Computed values

Compound & Case & Method & Result \\
\hline
free pair of neutral zinc and tantalum atoms & lowest-lying state found, taken as positive with the positive pole at Ta & scalar-relativistic r2SCAN & electric dipole moment at an internuclear distance of 1.4 Å 2.32 D; electric dipole moment at an internuclear distance of 1.5 Å 2.14 D; electric dipole moment at an internuclear distance of 1.6 Å 1.88 D; electric dipole moment at an internuclear distance of 1.8 Å 1.26 D; electric dipole moment at an internuclear distance of 2 Å 0.73 D; electric dipole moment at an internuclear distance of 2.2 Å 1.34 D \\
gaseous MoO(OH)2Br2 & - & ωB97X-D3(BJ) & molecular dipole moment 1.82 D \\
gaseous [AlH2I]2 & - & PBE0-D3(BJ) & μ 0.01 D; energy of the highest-lying occupied molecular orbital -7.89 eV; calculated HOMO-LUMO separation 6.49 eV; ZPVE 85.6 kJ/mol; standard-state entropy at 298 K 380 J/(mol K); wavenumber of the strongest IR-active mode in the harmonic approximation 1454 1/cm \\
gaseous RhOBr & name: bromooxorhodium & ωB97M-V without VV10//ωB97X-D3(BJ) & molecular dipole moment 2.62 D \\
gaseous SiH(OCH3)3 & - & ωB97X-D3(BJ) & molecular dipole moment 1.43 D \\
gaseous Zr(iPr)(NMe2)3 & - & PBE0-D3(BJ) & μ 1.60 D; energy of the highest-lying occupied molecular orbital -5.65 eV; calculated HOMO-LUMO separation 5.33 eV; ZPVE 880.9 kJ/mol; standard-state entropy at 298 K 625 J/(mol K); wavenumber of the strongest IR-active mode in the harmonic approximation 2967 1/cm \\
gaseous Ti(CH3N(CH3)NH)Br3 & - & ωB97X-D3(BJ) & molecular dipole moment 6.50 D \\
gaseous BH2Et & - & PBE0-D3(BJ) & μ 0.71 D; energy of the highest-lying occupied molecular orbital -8.78 eV; calculated HOMO-LUMO separation 7.53 eV; ZPVE 221.7 kJ/mol; standard-state entropy at 298 K 282 J/(mol K); wavenumber of the strongest IR-active mode in the harmonic approximation 2637 1/cm \\